Relaxed structures from a DFT study of a Si vacancy near the interface of HfO2/SiO2 on Si(001)

They can include metastable forms and reference structures, such as a clean host or a free molecule. Learned potentials proposed many of the starting structures, and made any amorphous part.

A periodic cell (H4Hf33O130Si121, charge +2), relaxed in r2SCAN:
288
Lattice="10.8885 0 0 0 10.8885 0 1.0762 -0.3654 37.9438" pbc="T T T"
O 2.872 2.765 0.177
O 8.337 8.149 0.227
Si 9.486 9.297 0.235
Si 4.058 3.884 0.261
Si 2.032 7.074 0.345
Si 1.609 1.762 0.401
Si 4.133 9.42 0.398
Si 7.541 1.833 0.543
Si 7.223 6.996 0.474
Si 9.216 3.615 0.584
Si 0.272 8.177 1.53
Si 2.855 0.084 1.605
Si 5.705 2.819 1.649
Si 8.516 0.056 1.703
Si 3.059 5.497 1.709
Si 5.659 8.227 1.734
Si 0.124 2.797 1.849
Si 8.337 5.413 1.788
Si 4.298 1.412 2.962
Si 9.809 6.83 2.98
Si 1.555 9.563 2.987
Si 7.063 9.609 3.029
Si 1.592 4.19 3.052
Si 4.369 6.839 3.118
Si 9.81 1.329 3.189
Si 6.959 4.145 3.158
Si 5.661 0.064 4.377
Si 8.377 2.739 4.442
Si 2.956 2.772 4.37
Si 0.239 5.519 4.428
Si 2.941 8.225 4.385
Si 8.433 8.204 4.363
Si 0.288 -0.02 4.492
Si 5.677 5.518 4.539
Si 1.638 1.403 5.79
Si 7.011 1.393 5.782
Si 4.292 4.108 5.787
Si 9.762 4.13 5.769
Si 1.59 6.876 5.767
Si 7.087 6.897 5.818
Si 9.762 9.533 5.792
Si 4.31 9.587 5.758
Si 8.388 0.03 7.126
Si 0.233 2.752 7.137
Si 5.667 2.76 7.143
Si 2.946 5.493 7.117
Si 2.991 0.055 7.174
Si 8.42 5.487 7.161
Si 0.234 8.191 7.161
Si 5.698 8.275 7.168
Si 9.731 1.386 8.495
Si 1.596 4.142 8.468
Si 7.029 4.112 8.495
Si 4.305 6.863 8.454
Si 9.762 6.851 8.529
Si 1.591 9.568 8.494
Si 4.367 1.409 8.55
Si 7.053 9.651 8.576
Si 11.075 0.004 9.846
Si 2.987 2.79 9.849
Si 5.677 5.498 9.839
Si 11.142 5.471 9.844
Si 2.991 8.224 9.843
Si 8.362 2.744 9.889
Si 8.382 8.217 9.89
Si 5.756 0.179 10.024
Si 1.6 1.38 11.096
Si 9.751 4.113 11.153
Si 4.28 4.226 11.178
Si 7.016 6.835 11.222
Si 1.604 6.852 11.161
Si 4.426 9.538 11.2
Si 9.705 9.575 11.278
Si 7.098 1.574 11.544
Si 2.946 -0.028 12.382
Si 11.075 2.65 12.419
Si 8.332 5.391 12.516
Si 2.962 5.539 12.594
Si 11.069 8.116 12.553
Si 5.688 8.158 12.657
Si 8.376 -0.024 12.827
Si 6.99 3.831 13.7
Si 1.463 4.114 13.668
Si 1.698 9.421 13.721
Si 9.684 6.776 13.89
Si 9.921 1.318 13.996
Si 4.282 6.832 14.053
Si 6.973 9.432 14.217
Si 3.9 0.959 14.264
Si 2.712 2.75 15.004
Si 0.748 0.117 15.092
Si 8.707 2.925 15.15
Si 10.875 5.197 15.09
O 2.123 1.147 15.196
Si 5.852 5.514 15.203
Si 3.268 8.605 15.293
Si 5.069 10.213 15.446
Si 8.179 7.713 15.452
O 9.753 4.105 15.628
O 7.119 6.472 15.593
H 0.785 5.797 16.177
O 2.886 3.391 16.439
O 8.065 2.231 16.463
O 5.164 5.157 16.628
O 0.516 10.401 16.581
O 2.433 8.522 16.716
H 5.326 10.639 16.847
O 8.786 8.002 16.941
Si 1.301 9.35 17.58
Si 7.825 2.654 18.023
Si 2.509 3.377 18.026
O 6.389 3.396 18.026
O 10.007 5.912 17.983
O 0.995 3.964 18.116
Si 5.29 4.564 18.141
Si 9.709 7.49 18.206
O 11.105 8.313 18.153
O 2.618 1.856 18.524
O 9.175 3.462 18.456
O 3.775 4.201 18.633
Si 10.429 4.495 18.686
O 2.03 10.192 18.735
O 7.533 1.357 18.896
O 5.927 5.558 19.241
Si 2.068 0.723 19.55
O 8.956 7.738 19.628
O 11.434 1.195 19.871
O 6.645 10.02 19.971
O 10.657 4.753 20.238
Si 7.529 0.48 20.252
O 9.119 0.188 20.473
Si 6.371 5.182 20.78
O 2.952 0.594 20.873
O 7.806 4.501 21.031
Si 10.377 0.989 21.063
Si 9.173 7.982 21.236
Hf 5.972 8.784 21.34
O 5.257 4.158 21.398
O 6.38 6.654 21.473
O 7.049 1.195 21.607
O 10.364 8.926 21.569
O 3.229 5.745 21.655
O 4.116 8.216 21.835
O 10.023 2.393 21.867
Hf 9.666 4.432 21.866
O 9.285 6.56 22.061
O 7.846 8.57 22.068
O 2.842 3.13 22.159
Si 3.874 4.358 22.186
O 1.527 7.677 22.151
O 11.044 0.26 22.344
Si 2.996 7.175 22.362
O 5.357 10.283 22.575
Hf 3.145 1.028 22.809
O 11.268 4.794 23.14
Hf 0.68 9.215 23.127
Hf 7.566 6.643 23.337
O 2.57 9.942 23.28
Hf 6.567 0.849 23.521
O 4.896 1.963 23.578
O 1.578 1.808 23.731
O 3.829 4.596 23.841
O 6.454 5.01 23.804
O 8.842 4.858 23.937
Hf 10.427 1.528 23.966
O 8.397 1.987 23.976
O 3.338 7.208 24.035
O 5.86 7.625 24.004
Hf 4.417 9.201 24.136
Hf 1.832 3.824 24.171
Hf 10.418 6.022 24.736
O 11.447 7.818 24.663
O 10.623 10.595 24.736
O 8.722 7.446 24.781
O 6.209 10.152 24.881
O 3.701 0.336 25.041
Hf 7.482 3.602 25.008
Hf 5.024 5.924 24.974
O 10.986 3.067 25.256
O 6.575 1.672 25.531
O 1.371 5.474 25.458
Hf 4.532 2.201 25.721
O 2.705 3.007 25.894
O 5.572 4.012 25.918
Hf 2.144 7.312 26.01
O 3.704 8.771 26.029
O 6.687 6.274 26.307
O 3.749 6.021 26.501
O 8.592 9.766 26.514
O 9.778 5.988 26.606
Hf 6.81 -0.247 26.75
O 1.444 0.775 26.849
Hf 8.289 7.587 26.78
Hf 10.508 10.416 26.793
O 7.982 3.756 26.897
O 1.27 9.118 26.864
Hf 3.006 10.473 26.904
O 9.912 1.45 27.029
Hf 0.928 2.714 27.159
O 4.679 0.888 27.343
O 6.488 8.814 27.551
Hf 6.499 4.92 27.885
O 9.967 7.943 28.011
O 1.929 6.896 28.066
O 7.252 1.133 28.181
O 10.377 3.912 28.201
O 2.233 3.788 28.319
Hf 8.863 2.494 28.371
O 4.897 3.666 28.444
Hf 3.37 5.47 28.489
O 8.012 6.176 28.541
Hf 9.945 5.855 28.747
O 5.216 6.39 28.841
O 2.763 9.716 28.858
O 10.609 10.331 28.875
Hf 0.827 8.513 28.971
Hf 5.588 1.878 29.198
O 0.916 1.867 29.35
O 7.289 3.473 29.399
Hf 5.764 8.33 29.386
O 5.395 10.482 29.65
O 3.721 1.506 29.899
O 11.055 6.943 30.114
Hf 2.349 2.97 30.2
O 9.263 1.878 30.27
O 2.897 5.117 30.379
O 7.379 8.217 30.37
Hf 3.592 10.36 30.513
Hf 10.89 0.492 30.582
O 9.532 4.665 30.744
O 4.399 8.472 30.888
O 0.928 9.367 30.88
O 5.851 2.497 31.236
Hf 7.922 3.246 31.386
O 1.939 0.865 31.61
O 1.054 3.694 31.658
Si 7.708 8.417 31.939
Si 10.575 4.51 31.958
O 3.504 3.388 32.07
O 7.073 4.929 32.083
Hf 11.161 7.871 32.123
O 9.17 7.858 32.212
O 9.88 0.098 32.282
O 2.394 7.217 32.259
O 7.456 9.963 32.323
Si 4.83 2.602 32.507
Hf 2.513 5.191 32.452
O 7.812 1.723 32.647
O 11.233 5.822 32.622
O 3.21 9.845 32.7
O 6.499 7.597 32.756
Si 8.408 0.257 32.923
O 4.255 1.128 32.906
Hf 4.058 7.961 32.945
Si 2.744 0.481 32.992
O 4.724 5.949 32.951
O 9.766 3.601 33.074
Si 6.374 5.946 33.089
O 5.442 3.321 33.843
O 11.211 8.72 33.926
O 1.929 0.788 34.323
O 2.428 5.207 34.426
O 7.188 5.849 34.51
O 8.269 0.078 34.555
Si 9.986 3.453 34.724
O 3.419 7.633 34.819
O 11.508 2.897 35.089
O 8.797 2.528 35.282
O 9.643 4.925 35.294
O 9.265 7.481 35.26
Si 10.766 8.146 35.349
Si 1.958 1.972 35.434
O 3.492 2.553 35.356
Si 5.117 2.808 35.363
Si 2.445 6.469 35.427
O 6.204 1.587 35.542
Si 8.491 6.072 35.459
Si 7.817 1.259 35.552
O 11.833 7.001 35.763
O 5.447 3.823 36.613
O 10.812 9.245 36.595
O 1.868 1.291 36.916
O 2.888 5.905 36.903
O 7.875 6.015 36.975
O 8.158 0.801 37.068
H 5.862 9.63 37.139
H 10.8 3.695 37.217
O 4.123 7.92 37.886

A periodic cell (H4Hf33O130Si121, charge +2), relaxed in r2SCAN:
288
Lattice="10.8885 0 0 0 10.8885 0 1.0762 -0.3654 37.9438" pbc="T T T"
O 2.883 2.689 0.191
Si 9.491 9.227 0.249
Si 4.062 3.814 0.271
Si 2.037 7.009 0.342
O 8.355 8.067 0.25
Si 1.609 1.698 0.4
Si 4.145 9.355 0.423
Si 7.542 1.763 0.539
Si 7.226 6.925 0.485
Si 9.217 3.543 0.6
Si 2.852 0.011 1.63
Si 0.277 8.101 1.558
Si 5.703 2.733 1.667
Si 3.049 5.421 1.727
Si 8.504 10.869 1.72
Si 8.334 5.332 1.816
Si 5.664 8.149 1.762
Si 0.121 2.717 1.872
Si 4.305 1.328 2.985
Si 9.818 6.742 3.002
Si 1.56 9.481 3.013
Si 1.595 4.105 3.073
Si 4.367 6.753 3.135
Si 7.071 9.521 3.054
Si 9.807 1.241 3.205
Si 6.958 4.042 3.18
Si 5.662 -0.03 4.409
Si 2.961 2.688 4.404
Si 2.938 8.133 4.42
Si 8.438 8.112 4.394
Si 8.373 2.64 4.481
Si 0.242 5.429 4.466
Si 0.28 10.78 4.519
Si 5.665 5.412 4.559
Si 1.639 1.314 5.806
Si 7.022 1.274 5.827
Si 4.288 4.018 5.835
Si 9.765 4.028 5.798
Si 1.604 6.773 5.817
Si 7.091 6.772 5.822
Si 9.772 9.429 5.827
Si 4.322 9.482 5.787
Si 2.983 -0.044 7.188
Si 0.242 2.662 7.163
Si 5.678 2.662 7.174
Si 2.943 5.401 7.198
Si 8.422 5.387 7.197
Si 0.233 8.086 7.21
Si 5.694 8.122 7.177
Si 8.396 10.782 7.184
Si 9.758 1.284 8.51
Si 1.578 4.041 8.541
Si 7.048 4.005 8.534
Si 4.349 6.739 8.544
Si 1.611 9.46 8.527
Si 4.355 1.309 8.552
Si 9.767 6.732 8.589
Si 7.067 9.416 8.592
Si 5.731 -0.051 9.906
Si 8.394 2.626 9.895
Si 2.989 2.705 9.87
Si 5.713 5.365 9.922
Si 2.986 8.115 9.898
Si 11.096 10.791 9.87
Si 11.1 5.366 9.951
Si 8.386 8.016 10.021
Si 1.635 1.281 11.114
Si 1.596 6.771 11.248
Si 4.409 9.454 11.236
Si 7.046 1.311 11.33
Si 4.373 4.026 11.295
Si 9.714 3.98 11.278
Si 9.728 9.474 11.308
Si 7.071 6.553 11.443
Si 3.043 0.018 12.47
Si 11.141 2.571 12.463
Si 2.978 5.421 12.585
Si 11.109 8.109 12.624
Si 8.36 -0.078 12.743
Si 5.749 2.714 12.692
Si 5.758 8.102 12.665
Si 8.362 5.04 12.933
Si 1.579 3.991 13.744
Si 1.629 9.601 13.77
Si 4.358 1.304 13.982
Si 9.784 1.345 13.96
Si 9.749 6.721 13.96
Si 4.141 6.978 13.969
Si 7.025 9.431 14.192
Si 8.802 3.229 15.01
Si 2.689 2.504 15.126
Si 11.086 5.228 15.124
Si 0.558 0.212 15.23
Si 3.239 8.829 15.286
Si 5.135 10.379 15.3
Si 8.266 7.79 15.467
O 1.625 1.371 15.643
Si 5.561 6.16 15.56
O 9.981 4.124 15.707
O 7.057 6.655 15.744
O 7.86 2.685 16.227
H 1.009 5.858 16.188
O 3.073 3.36 16.45
O 11.187 10.257 16.601
H 5.425 -0.119 16.708
O 2.473 8.661 16.737
O 4.953 5.568 16.884
O 8.859 8.094 16.955
Si 1.257 9.371 17.599
Si 7.714 2.836 17.871
O 9.998 5.929 17.916
Si 2.512 3.391 17.985
O 6.283 3.602 17.972
O 0.976 3.948 18.019
Si 9.75 7.503 18.206
O 11.188 8.242 18.229
Si 5.168 4.716 18.273
O 9.114 3.512 18.361
O 2.645 1.899 18.551
Si 10.413 4.496 18.59
O 7.436 1.491 18.713
O 3.674 4.282 18.718
O 1.94 10.271 18.737
O 5.856 5.67 19.359
Si 2.04 0.79 19.554
O 8.957 7.741 19.611
O 11.43 1.322 19.884
O 6.636 10.137 19.891
Si 7.477 0.641 20.117
O 10.633 4.747 20.151
O 9.073 0.376 20.347
O 2.92 0.63 20.88
Si 6.372 5.258 20.858
Si 10.332 1.101 21.031
O 7.816 4.59 21.047
Si 9.187 8.048 21.204
Hf 6.001 8.885 21.271
O 6.991 1.327 21.495
O 5.278 4.202 21.452
O 6.391 6.738 21.531
O 10.39 8.995 21.484
O 3.265 5.817 21.641
Hf 9.697 4.526 21.828
O 10.009 2.49 21.869
O 4.161 8.292 21.857
O 7.861 8.667 22.017
O 9.307 6.649 22.069
O 1.558 7.755 22.108
O 2.832 3.205 22.159
Si 3.875 4.422 22.197
O 10.94 0.319 22.316
Si 3.021 7.246 22.346
O 5.395 10.348 22.52
Hf 3.132 1.094 22.798
O 11.283 4.88 23.113
Hf 0.68 9.28 23.078
Hf 7.577 6.72 23.347
O 2.562 10.01 23.256
Hf 6.571 0.946 23.44
O 4.892 2.029 23.547
O 1.548 1.862 23.691
O 3.824 4.662 23.846
O 6.465 5.08 23.798
Hf 10.408 1.584 23.948
O 8.383 2.048 23.932
O 8.851 4.928 23.929
O 3.349 7.269 24.017
O 5.881 7.69 24.052
Hf 4.441 9.261 24.093
Hf 1.825 3.882 24.154
O 11.462 7.88 24.616
Hf 10.425 6.088 24.72
O 10.634 10.649 24.714
O 8.742 7.521 24.784
O 6.22 10.241 24.821
O 3.701 0.401 25.01
Hf 7.488 3.667 24.995
Hf 5.034 5.986 24.973
O 10.983 3.133 25.235
O 1.376 5.536 25.441
O 6.576 1.74 25.49
Hf 4.542 2.256 25.696
O 2.704 3.052 25.864
O 5.577 4.071 25.909
Hf 2.153 7.375 25.979
O 3.714 8.836 25.99
O 6.706 6.315 26.306
O 3.752 6.086 26.489
O 8.601 9.815 26.495
O 9.789 6.04 26.595
Hf 6.819 -0.194 26.698
O 1.45 0.823 26.829
Hf 8.296 7.638 26.778
O 1.276 9.163 26.841
Hf 10.52 10.464 26.765
O 7.987 3.798 26.887
Hf 3.016 10.526 26.877
O 9.917 1.498 26.997
Hf 0.93 2.762 27.132
O 4.688 0.933 27.314
O 6.489 8.873 27.523
Hf 6.506 4.959 27.88
O 1.932 6.945 28.044
O 9.967 7.987 28.01
O 7.255 1.174 28.145
O 10.38 3.95 28.187
O 2.238 3.833 28.292
Hf 8.867 2.529 28.352
O 4.902 3.703 28.436
Hf 3.37 5.52 28.468
O 8.022 6.209 28.541
Hf 9.953 5.892 28.731
O 5.218 6.435 28.823
O 2.775 9.757 28.833
O 10.624 10.375 28.851
Hf 0.834 8.551 28.952
Hf 5.595 1.909 29.179
O 0.922 1.91 29.334
O 7.295 3.5 29.388
Hf 5.765 8.378 29.36
O 5.4 10.524 29.639
O 3.724 1.54 29.876
O 11.066 6.975 30.1
O 9.266 1.9 30.249
Hf 2.36 3.009 30.172
O 7.376 8.243 30.349
O 2.9 5.155 30.358
Hf 3.593 10.394 30.495
Hf 10.899 0.526 30.56
O 9.54 4.68 30.745
O 4.408 8.507 30.874
O 0.937 9.395 30.863
O 5.863 2.509 31.227
Hf 7.931 3.263 31.371
O 1.946 0.887 31.594
O 1.07 3.719 31.644
Si 7.713 8.438 31.916
O 3.523 3.419 32.042
Si 10.588 4.527 31.955
O 7.082 4.941 32.08
Hf 11.166 7.896 32.106
O 2.401 7.243 32.247
O 9.176 7.883 32.187
O 9.891 0.113 32.258
O 7.461 9.986 32.297
Hf 2.525 5.215 32.43
Si 4.837 2.622 32.493
O 7.83 1.742 32.639
O 11.241 5.846 32.611
O 6.514 7.614 32.745
O 3.213 9.864 32.69
Si 8.42 0.271 32.9
O 4.253 1.152 32.892
O 4.733 5.972 32.933
Hf 4.064 7.983 32.93
Si 2.745 0.499 32.977
O 9.794 3.608 33.076
Si 6.382 5.964 33.079
O 5.44 3.328 33.843
O 11.204 8.717 33.928
O 1.928 0.793 34.31
O 2.444 5.203 34.404
O 8.287 0.073 34.531
O 7.188 5.856 34.506
Si 10.001 3.447 34.724
O 3.43 7.631 34.811
O 11.522 2.896 35.103
O 8.817 2.514 35.282
O 9.646 4.914 35.3
O 9.267 7.466 35.269
Si 10.771 8.126 35.347
Si 1.966 1.96 35.436
O 3.501 2.535 35.365
Si 5.126 2.791 35.356
Si 2.46 6.46 35.41
Si 7.832 1.245 35.536
O 6.219 1.574 35.52
Si 8.49 6.058 35.46
O 11.845 6.984 35.749
O 5.452 3.779 36.631
O 10.813 9.2 36.617
O 1.874 1.257 36.911
O 2.894 5.875 36.885
O 7.873 5.976 36.977
O 8.162 0.766 37.05
H 10.804 3.629 37.236
H 5.877 9.567 37.167
O 4.138 7.853 37.911

A periodic cell (H4Hf33O130Si121, charge -4), relaxed in r2SCAN:
288
Lattice="10.8885 0 0 0 10.8885 0 1.0762 -0.3654 37.9438" pbc="T T T"
O 2.784 2.749 0.17
O 8.241 8.134 0.203
Si 3.963 3.874 0.314
Si 9.393 9.283 0.27
Si 1.931 7.063 0.376
Si 4.031 9.41 0.448
Si 1.522 1.756 0.456
Si 7.12 6.995 0.5
Si 7.435 1.807 0.582
Si 9.105 3.59 0.633
Si 2.753 0.07 1.644
Si 0.166 8.154 1.553
Si 8.409 0.03 1.733
Si 5.598 2.793 1.672
Si 2.939 5.479 1.74
Si 8.222 5.403 1.807
Si 5.559 8.212 1.768
Si 10.913 2.781 1.887
Si 4.194 1.4 3.009
Si 9.699 6.809 3.018
Si 1.452 9.538 3.014
Si 1.466 4.181 3.114
Si 4.263 6.813 3.144
Si 6.956 9.591 3.079
Si 9.702 1.309 3.221
Si 6.844 4.119 3.176
Si 5.548 0.046 4.423
Si 2.848 2.763 4.408
Si 2.833 8.194 4.402
Si 8.321 8.174 4.403
Si 0.182 -0.042 4.51
Si 8.258 2.72 4.465
Si 10.983 5.499 4.491
Si 5.563 5.478 4.559
Si 1.521 1.388 5.808
Si 6.901 1.388 5.829
Si 4.176 4.098 5.841
Si 9.589 4.102 5.844
Si 1.488 6.849 5.8
Si 6.974 6.84 5.847
Si 4.201 9.545 5.787
Si 9.661 9.511 5.817
Si 8.295 0.012 7.145
Si 11.011 2.749 7.148
Si 2.88 0.037 7.172
Si 5.543 2.739 7.199
Si 2.822 5.484 7.167
Si 5.583 8.201 7.171
Si 11.012 8.161 7.179
Si 8.214 5.431 7.283
Si 9.629 1.393 8.512
Si 1.526 4.058 8.508
Si 4.216 6.823 8.531
Si 1.474 9.567 8.493
Si 6.965 9.557 8.534
Si 4.194 1.407 8.565
Si 9.669 6.795 8.553
Si 6.735 4.112 8.706
Si 2.888 8.244 9.829
Si 11.009 0.016 9.854
Si 5.647 0.074 9.876
Si 8.246 2.737 9.9
Si 3.056 2.959 9.924
Si 11.084 5.441 9.862
Si 8.295 8.148 9.896
Si 5.207 5.405 10.17
Si 1.622 1.434 10.975
Si 9.67 4.094 11.188
Si 1.681 6.749 11.171
Si 6.894 6.765 11.21
Si 4.344 9.545 11.192
Si 9.695 9.492 11.249
Si 6.942 1.404 11.355
Si 3.38 5.375 12.213
Si 2.992 0.135 12.375
Si 11.115 2.665 12.361
Si 11.168 8.124 12.546
Si 8.317 5.454 12.571
Si 5.71 8.2 12.631
Si 8.327 -0.044 12.67
Si 5.573 2.826 12.69
Si 1.766 4.043 13.459
Si 1.723 9.592 13.682
Si 9.834 1.309 13.839
Si 4.308 6.819 13.941
Si 9.787 6.775 13.904
Si 4.366 1.273 13.951
Si 7.074 4.052 14.047
Si 7.047 9.473 14.16
Si 11.13 5.145 14.908
Si 2.669 2.506 14.968
Si 0.602 0.177 15.081
Si 8.867 2.963 15.146
Si 3.313 8.676 15.135
Si 5.106 10.31 15.249
Si 5.929 5.735 15.267
Si 8.302 7.826 15.447
O 1.559 1.429 15.531
O 10.099 4 15.558
O 7.11 6.76 15.762
H 1.011 5.758 16.02
O 3.016 3.407 16.292
O 8.341 2.182 16.497
O 11.24 10.235 16.487
O 2.488 8.563 16.594
O 5.182 5.386 16.685
H 5.338 10.698 16.674
O 8.94 8.103 16.955
Si 1.324 9.331 17.437
O 6.545 3.495 17.836
Si 2.625 3.398 17.855
Si 7.953 2.699 17.977
O 10.091 5.93 17.954
O 1.128 4.019 18.08
Si 5.386 4.605 18.07
Si 9.834 7.515 18.183
O 11.268 8.259 18.193
O 2.687 1.882 18.387
O 9.285 3.5 18.476
O 3.896 4.15 18.56
Si 10.556 4.523 18.632
O 2.035 10.243 18.566
O 7.578 1.485 18.956
O 6.007 5.516 19.257
Si 2.114 0.754 19.369
O 9.105 7.755 19.641
O 0.616 1.255 19.783
O 6.753 10.048 19.937
Si 7.622 0.509 20.238
O 10.745 4.764 20.208
O 9.219 0.205 20.444
O 3.025 0.595 20.685
Si 6.415 5.141 20.785
Si 10.497 1.001 21.004
O 7.846 4.449 21.039
Si 9.232 7.966 21.254
Hf 6.019 8.769 21.252
O 5.284 4.125 21.389
O 4.156 8.15 21.431
O 6.428 6.603 21.493
O 7.142 1.17 21.621
O 3.225 5.729 21.585
O 10.347 8.949 21.73
O 10.103 2.375 21.844
Hf 9.722 4.425 21.806
O 2.835 3.137 22.042
O 7.873 8.51 22.037
Si 3.874 4.354 22.116
O 9.349 6.528 22.051
O 1.623 7.758 22.071
O 11.261 0.288 22.247
Si 3.096 7.217 22.211
Hf 3.136 1.046 22.596
O 5.454 10.172 22.554
O 11.292 4.77 23.102
Hf 0.809 9.239 23.132
Hf 7.597 6.622 23.335
O 2.74 9.992 23.259
Hf 6.612 0.806 23.512
O 4.838 1.814 23.466
O 1.682 1.806 23.723
O 3.854 4.562 23.777
O 6.47 4.978 23.788
Hf 10.501 1.541 23.919
O 8.87 4.836 23.924
O 3.474 7.246 23.862
O 8.464 1.958 23.986
O 5.93 7.61 24.027
Hf 1.87 3.829 24.142
Hf 4.517 9.238 24.234
O 11.521 7.842 24.642
Hf 10.451 6.024 24.675
O 8.809 7.431 24.732
O 10.768 10.628 24.702
O 6.388 10.1 24.849
Hf 5.044 5.911 24.946
Hf 7.49 3.585 25.006
O 3.943 0.194 25.239
O 11.03 3.025 25.228
O 6.532 1.707 25.426
O 1.415 5.477 25.366
Hf 4.509 2.209 25.681
O 2.699 3.053 25.869
O 5.562 4.005 25.915
Hf 2.14 7.285 26.049
O 3.694 8.636 26.005
O 6.761 6.242 26.254
O 3.74 5.978 26.458
O 8.747 9.737 26.502
O 9.909 5.956 26.569
Hf 8.436 7.608 26.765
Hf 10.624 10.424 26.78
Hf 6.775 10.527 26.786
O 7.98 3.741 26.895
O 1.364 9.107 26.941
O 1.615 0.762 26.978
O 10.003 1.441 27.042
Hf 3.254 10.374 27.035
Hf 0.994 2.658 27.155
O 4.565 1.291 27.45
O 6.886 8.628 27.606
Hf 6.545 5.017 27.887
O 10.076 7.884 28.031
O 7.229 1.128 28.127
O 1.92 6.85 28.067
O 10.391 3.869 28.211
Hf 8.854 2.46 28.332
O 2.244 3.788 28.328
Hf 3.453 5.469 28.5
O 4.922 3.891 28.556
O 8.122 6.111 28.552
Hf 10.048 5.822 28.723
O 5.192 6.57 28.742
O 10.651 10.315 28.871
Hf 0.884 8.505 29.01
O 2.873 9.649 29.007
Hf 5.562 1.933 29.178
Hf 5.589 8.605 29.152
O 0.891 1.883 29.416
O 7.284 3.445 29.386
O 5.401 -0.158 29.815
O 3.685 1.621 29.977
Hf 2.303 3.031 30.218
O 11.105 6.92 30.151
O 7.199 8.415 30.249
O 9.221 1.854 30.251
O 2.866 5.171 30.381
Hf 10.854 0.492 30.582
Hf 3.607 10.485 30.639
O 9.517 4.654 30.774
O 11.746 9.384 30.919
O 4.446 8.615 30.972
O 5.812 2.586 31.273
Hf 7.886 3.264 31.356
O 1.878 0.882 31.669
O 1.026 3.758 31.705
Si 7.597 8.498 31.791
Si 10.533 4.542 32.009
O 9.078 7.934 32.035
O 3.454 3.453 32.107
O 7.063 4.958 32.078
Hf 11.06 7.899 32.118
O 9.838 0.127 32.301
O 2.35 7.272 32.254
O 7.393 10.015 32.319
Hf 2.469 5.254 32.448
Si 4.78 2.661 32.524
O 7.786 1.763 32.648
O 11.156 5.87 32.677
O 6.479 7.629 32.694
O 3.157 9.889 32.8
Si 8.358 0.287 32.92
O 4.188 1.18 32.911
O 4.697 5.989 32.93
Hf 4.035 8.005 32.908
Si 2.676 0.522 33.052
O 9.741 3.623 33.125
Si 6.349 5.996 33.051
O 5.379 3.355 33.883
O 11.088 8.755 33.926
O 1.852 0.83 34.372
O 2.4 5.246 34.422
O 7.128 5.895 34.495
O 8.201 0.107 34.553
Si 9.926 3.481 34.771
O 3.395 7.664 34.822
O 11.451 2.94 35.142
O 8.737 2.543 35.305
O 9.558 4.947 35.337
O 9.197 7.493 35.262
O 3.426 2.575 35.382
Si 5.053 2.836 35.399
Si 2.415 6.511 35.425
Si 10.695 8.168 35.361
Si 1.892 2.005 35.492
Si 8.405 6.099 35.481
Si 7.754 1.273 35.571
O 6.14 1.608 35.553
O 11.787 7.033 35.725
O 10.735 9.242 36.619
O 5.372 3.831 36.657
O 2.811 5.926 36.903
O 1.788 1.3 36.95
O 7.763 6.043 36.978
O 8.09 0.795 37.073
H 5.756 9.617 37.18
H 10.674 3.645 37.251
O 4.024 7.913 37.914
